At the HSE06 hybrid DFT level, YCrIrO₆ (P3̄1c) shows a high-frequency dielectric constant of 7.28, a refractive index n of 2.70, a n_max − n_min of 0.559, a reflectance in the transparent region below the gap of 0.211 and an electronic part of the polarisability (α_el) of 17.5 Å³ per formula unit.